| compound | case | functional | remark | quadrupole coupling C_Q of ⁷¹Ga [MHz] | field-gradient asymmetry η |
|---|---|---|---|---|---|
| amorphous multicomponent oxide with In, Ga and Zn cations in a mole ratio of 1:2:1 | Ga atom (neighbours O at 1.84, 1.86, 1.97 and 2.06 Å; H at 1.66 Å; nearest metal In at 3.20 Å; 1.66 Å from the defect) at an O vacancy holding one H (charge -1; as H on metal; the missing O was bonded to 1 In, 2 Ga and 1 Zn; nearest metals Ga at 1.8 Å, In at 2.0 Å, In at 2.2 Å, Zn at 2.5 Å and In at 3.2 Å) | LAK on r2SCAN geometries | such values missed their lab check; a learned potential made the glass; the structure isn't a minimum in HSE06; metals trap two of the electrons, and in HSE06 such forms are almost never as stable as charge +1; the sign means little, as η is near 1 | 19.4 | 0.90 |